When the reaction RuH2(PF3)4* → RuH2(PF3)3* + PF3* on Al-terminated RuAl(100) precovered with 13.6 H per nm² (1.61 nm² cell) is calculated with r2SCAN+rVV10//rev-vdW-DF2 (remark: the same calculation in rev-vdW-DF2 missed its lab check on clean surfaces' barriers; any barrier to entering the layer is left out; only an estimate, as no saddle converged), the energy of the transition state relative to the gas-phase reactant is -0.76 eV. We ran r2SCAN on Nd-doped layered hexagonal GaN (25% of cation sites, layers held flat) (stress-free, Ga36Nd12N48 SQS supercell, one configuration) (remark: not checked against measurements) and found that its lattice constant a is 3.485 Å and its lattice constant c is 5.159 Å. We ran DD-r2SCAN on C(Si)-Va(N) in β-Si3N4 (3-coordinate N site, mean N–Si bond length 1.74 Å, spin-only moments 1 μB (charge -2) and 0 μB (charge -3), charge -3 in a higher-lying local minimum) (remark: the same atoms are lower as another defect; such values missed their lab check) and found that its emission width at 0 K (hole capture at charge -3) is 0.61 eV. When an O atom (bonded to 3 Ga; 3.42 Å from the defect) at an O vacancy holding two H (charge +2; as one H on metal and a hydroxyl; the missing O was bonded to 3 Ga; nearest metals Ga at 1.9 Å, Ga at 2.3 Å, Ga at 2.5 Å, Ga at 2.7 Å and Ga at 2.9 Å) in amorphous Ga2O3 is calculated with HSE06 on r2SCAN geometries (remark: such values missed their lab check; a learned potential made the glass), the quadrupole coupling C_Q of ¹⁷O is 6.61 MHz.